First-principles data

Within DFT-LDA, AsPS₈Sc₂ in P1 is found to have an electron effective mass m* of 0.71 m_e.

Within r2SCAN+rVV10, Sr2RuRhFe2Si4 in C222 is found to have an E_form of -0.51 eV atom⁻¹.

Within LDA (VWN), AlCuSc₂ in Amm2 is found to have a N(E) within ~0.2 eV of E_F of 0.962 states/eV per atom and an average Fermi velocity of 2.560 10⁵ m/s.

Within DFT (PBEsol), InGa3BSb5 in R3m is found to have a N(E) within ~0.2 eV of E_F of 0.068 states/eV per atom.